{"compound": "Bi₂S₂Se", "system": "neutral Se vacancy in a sheet, 35-atom cell, from the pure elements", "method": "PBEsol", "energy of formation [eV]": 1.98}
{"compound": "tritin tetraoxide (Sn₃O₄)", "space_group": "Pbam, orthorhombic", "system": "neutral Sn vacancy (6-fold site), 42-atom cell, Sn-rich", "method": "PBEsol", "energy of formation [eV]": 4.16}
{"compound": "Sr₂Zn₃Ga₄Si", "space_group": "P4̄m2, tetragonal", "system": "neutral Ga vacancy (site 1 of 3), 30-atom cell, from the pure elements", "method": "PBEsol", "energy of formation [eV]": 1.32}
{"compound": "In₇N₂P₂Sb₃", "space_group": "R3m, rhombohedral", "system": "neutral In vacancy (site 5 of 7), 42-atom cell, from the pure elements", "method": "PBEsol", "energy of formation [eV]": 1.26}
{"compound": "WRuCu₂Al₆", "space_group": "Amm2, orthorhombic", "system": "neutral Ru antisite on the Al site (site 1 of 6), 30-atom cell, from the pure elements", "method": "r²SCAN", "energy of formation [eV]": 0.37}
{"compound": "CrPt6Cu", "space_group": "Fm-3m", "system": "neutral Cu vacancy, 32-atom cell, from the pure elements", "method": "PBEsol", "energy of formation [eV]": 1.09}
{"compound": "Mg4Au3Ge", "space_group": "P4/mmm", "system": "neutral Au vacancy (next to 6 Au and 8 Mg), 32-atom cell, from the pure elements", "method": "r²SCAN", "energy of formation [eV]": 1.11}
{"compound": "RbPb₂Br₅", "space_group": "I4/mcm, tetragonal", "system": "neutral Rb vacancy, 32-atom cell, from the pure elements", "method": "HSE06", "remark": "doubtful: it includes the strain energy of another functional's geometry", "energy of formation [eV]": 5.25}
{"compound": "In₅Ga₃As₈", "space_group": "Pm, monoclinic", "system": "neutral In interstitial, 32-atom cell, from the pure elements", "method": "PBEsol", "remark": "doubtful", "energy of formation [eV]": 2.58}
{"compound": "Pd₆NiAg", "space_group": "P4/mmm, tetragonal", "system": "neutral Pd vacancy (next to 4 Ag and 8 Pd), 32-atom cell, from the pure elements", "method": "r²SCAN", "remark": "doubtful: it includes the strain energy of another functional's geometry", "energy of formation [eV]": 0.93}
{"compound": "Mg₂Cd₂S₃Se", "space_group": "Cm, monoclinic", "system": "neutral Mg vacancy (next to 3 S and 1 Se), 32-atom cell, from the pure elements", "method": "LDA", "remark": "doubtful: it includes the strain energy of another functional's geometry", "energy of formation [eV]": 5.65}
{"compound": "MgAg5Zn2", "space_group": "I4/mcm", "system": "neutral Zn-on-Mg antisite, 32-atom cell, from the pure elements", "method": "r²SCAN-L", "remark": "doubtful: it includes the strain energy of another functional's geometry", "energy of formation [eV]": 0.21}
{"compound": "Na5Co2S4Br", "space_group": "I4mm", "system": "neutral Co vacancy, 36-atom cell, from the pure elements", "method": "MACE-MPA-0 (machine-learned potential)", "energy of formation [eV]": 0.63}
{"compound": "MoFeIr6", "space_group": "P4/mmm", "system": "neutral Fe-on-Ir antisite (next to 2 Fe, 8 Ir and 2 Mo), 32-atom cell, from the pure elements", "method": "PET-OMat-S (machine-learned potential)", "remark": "not the ground state", "energy of formation [eV]": 0.36}
{"compound": "Rh5Ni2", "space_group": "I4/mmm", "system": "neutral Ni-on-Rh antisite (site 1 of 3), 35-atom cell, Ni-rich", "method": "optPBE-vdW", "remark": "doubtful: it includes the strain energy of another functional's geometry", "energy of formation [eV]": 0.03}
{"compound": "Cu₂Ni₃Ge₂", "space_group": "R3̄m, rhombohedral", "system": "neutral interstitial C, 28-atom cell, from the pure elements", "method": "SOGGA", "remark": "doubtful: it includes the strain energy of another functional's geometry", "energy of formation [eV]": 2.56}
{"compound": "LuScHfO₅", "space_group": "Cmc2₁, orthorhombic", "system": "neutral O vacancy (site 1 of 5), 32-atom cell, from the pure elements", "method": "LDA", "remark": "doubtful: it includes the strain energy of another functional's geometry", "energy of formation [eV]": 7.20}
{"compound": "SrCaTe₄", "space_group": "P4/nbm, tetragonal", "system": "neutral Ca vacancy, 24-atom cell, from the pure elements", "method": "PET-OMat-S (machine-learned potential)", "energy of formation [eV]": 4.08}
{"compound": "SrCO3", "space_group": "Imm2", "system": "neutral O vacancy (3-fold site), 30-atom cell, from the pure elements", "method": "N12", "remark": "doubtful: it includes the strain energy of another functional's geometry", "energy of formation [eV]": 4.82}
{"compound": "Pb₃Cd₃S₅Se", "space_group": "P1, triclinic", "system": "neutral S vacancy (site 1 of 5), 24-atom cell, from the pure elements", "method": "LDA", "remark": "doubtful: it includes the strain energy of another functional's geometry", "energy of formation [eV]": 2.65}
{"compound": "Sr₂CoReO₆", "space_group": "P2₁/c, monoclinic", "system": "neutral Re vacancy, 40-atom cell, from the pure elements", "method": "WC", "remark": "not the ground state; doubtful: it includes the strain energy of another functional's geometry", "energy of formation [eV]": 5.06}
{"compound": "La₈As₃PSe₄", "space_group": "R3̄m, rhombohedral", "system": "neutral interstitial H, 32-atom cell, from the pure elements", "method": "r²SCAN+D4+SOC", "remark": "doubtful: it includes the strain energy of another functional's geometry", "energy of formation [eV]": -0.08}
{"compound": "CrPd4Au4", "space_group": "I4/mmm", "system": "neutral Cr-on-Au antisite, 27-atom cell, from the pure elements", "method": "PBEsol", "remark": "not the ground state", "energy of formation [eV]": 0.60}
{"compound": "B₃P₂Sb", "space_group": "P3m1, trigonal", "system": "neutral B vacancy (site 5 of 6), 48-atom cell, from the pure elements", "method": "MACE-MPA-0 (machine-learned potential)", "energy of formation [eV]": 2.25}